Q: What does PBEsol ΔSCF on r2SCAN+rVV10 geometries give for a C atom (in C4H12HfO4; bonded to 3 H and O; C-O 1.40 Å; one of 3 alike) of reacted Hf(OMe)4 (split into C3H9HfO3 (on O) and CH3O (on Si)) on a-SiO2 (4.1 F/nm²) (at a coverage of 0.69/nm²) (remark: its lab check passed, but had no case like this; one small patch, and a learned potential made the glass; the surface is metastable, as it has a lower form; other products may be lower)?
A: The C 1s BE (vs. E_vac of the adsorbate-free surface, one-point calibration to experiment) is 291.84 eV.